DFT results

compound; system; functional; remark; result
free-standing (001) slab of monoclinic (P21/c) Hf0.5Zr0.5O2 with 6 cation layers; Hf and Zr in alternate planes, with 1 NH3 taken up on each face per 27 Å² cell; r²SCAN+rVV10; "not checked against measurements; sensitive to the arrangement of H; the k-mesh can miss a band edge"; "depth of the bulk conduction band minimum below the higher of the two surface vacuum levels 2.26 eV; depth of the bulk conduction band minimum below vacuum on the lower-vacuum-level side 2.11 eV"
a free-standing (100) film of 6 cation layers cut from rutile (P42/mnm) TiO2; 2×2 cell, with 5 H2O taken up on each face per 54 Å² cell; one-shot HSE06 on r²SCAN+rVV10 orbitals and geometries; "not checked against measurements; some molecules are loosely bound and turn easily; sensitive to the arrangement of H; one-shot gaps come out too wide in this compound; the k-mesh can miss a band edge"; "average electron affinity (EA) of the top and bottom surfaces 3.04 eV; calculated VBM–CBM gap (counting any surface states) 4.12 eV"
a free-standing (-111) film of 5 cation layers cut from monoclinic (P21/c) HfO2; with 2 H2O taken up on each face per 44 Å² cell; one-shot HSE06 on r²SCAN+rVV10 orbitals and geometries; "not checked against measurements; sensitive to the arrangement of H; the k-mesh can miss a band edge"; bulk-referenced electron affinity (average of the two surfaces) 1.52 eV
freestanding (210)-oriented antipolar Pbca ZrO2 thin film with a thickness of 8 cation layers; indexed on a 10.1 × 5.3 × 5.1 Å cell, bare; r²SCAN+rVV10; "not checked against measurements; the k-mesh can miss a band edge"; bulk-referenced electron affinity (average of the two surfaces) 1.90 eV
free-standing α-PbO2-type (Pbcn) SnO2(001) slab with 5 cation layers; indexed on a 4.7 × 5.7 × 5.2 Å cell, bare; one-shot HSE06 on r²SCAN+rVV10 orbitals and geometries; "not checked against measurements; a one-shot gap may be too wide; the k-mesh can miss a band edge"; bulk-referenced electron affinity (average of the two surfaces) 5.92 eV
unsupported (11-20) nanosheet of 10 cation layers taken from the wurtzite polymorph of AlN (P6_3mc); with 1 HF taken up on each face per 27 Å² cell; r²SCAN+rVV10; "not checked against measurements; sensitive to the arrangement of H; the k-mesh can miss a band edge"; bulk-referenced electron affinity (average of the two surfaces) 2.40 eV